Computed values

Q: What does RPBE on r²SCAN+rVV10 geometries give for a ferroelectric o-phase (Pca21) Hf0.5Zr0.5O2 (001) layer between two grounded Ti-terminated TiN (111) contacts (8 cation planes thick, ordered alloy, rock-salt TiN strained to fit the film, abrupt single-domain model, polarization counted from cubic fluorite, with 1/6 O added for each outermost cation at its top interface, polarized away from the top interface) (remark: not checked against measurements; the film became distorted at an interface; the reference film became distorted at an interface; includes any change in the interface's reconstruction)?
A: The O insertion energy at the stoichiometric interface (μ_O from O2 at 0 K, no correction applied) is -4.63 eV per O added.

Q: What does PBEsol on r²SCAN+rVV10 geometries give for a shorted capacitor of polar (Pca21) Hf0.5Zr0.5O2 (001) between W(110) electrodes (8 cation planes thick, ordered alloy, bcc W strained to fit the film, abrupt single-domain model, polarization counted from cubic fluorite, with 1/2 O added for each outermost cation at its top interface, polarized away from the top interface) (remark: not checked against measurements; includes any change in the interface's reconstruction)?
A: The O insertion energy at the stoichiometric interface (μ_O from O2 at 0 K, no correction applied) is -3.88 eV per O added.

Q: What does PBEsol with a finer k-mesh on r²SCAN+rVV10 geometries give for a ferroelectric Pca2_1 Hf0.5Zr0.5O2(111) film sandwiched between Ru(0001) electrodes under short-circuit conditions (6 cation planes thick, ordered alloy, hcp Ru strained to fit the film, abrupt single-domain model, polarization counted from cubic fluorite, with 1/2 O added for each outermost cation at its top interface, polarized toward the top interface) (remark: not checked against measurements; includes any change in the interface's reconstruction)?
A: The O insertion energy at the stoichiometric interface (μ_O from O2 at 0 K, no correction applied) is -3.01 eV per O added.